Simulation summary

Co(0001) (clean surface), surface Co atom (bonded to 9 Co, and to F of the adsorbate; 0.1 Å above the adsorbate-free surface's top heavy atom; one of 4 alike) beside reacted XeF2 (split into Xe (with no bond to the surface) and 2 × F (on Co)), θ = 1.19 nm⁻² | r2SCAN on r2SCAN+rVV10 geometries (remark: other products may be lower) | Q_Bader of Co (ground state): 0.20 e | Bader charge of Co with the core hole (hole charge included): 0.06 e | Co local magnetic moment (spin part, ground state): 1.95 Bohr magnetons | on-site spin magnetic moment μs of Co (XPS final state, with core hole): 0.60 Bohr magnetons
adsorbate-free (111) surface of CoSi2 with Si/Co/Si as its top three atomic layers, surface Co atom (bonded to 7 Si, and to Se of the adsorbate; 0.5 Å below the adsorbate-free surface's top heavy atom) beside reacted H2Se (split into HSe (on Co and Si) and H (on Co)), θ = 0.91 nm⁻² | r2SCAN on r2SCAN+rVV10 geometries (remark: other products may be lower) | Q_Bader of Co (ground state): -0.82 e | Bader charge of Co with the core hole (hole charge included): -0.58 e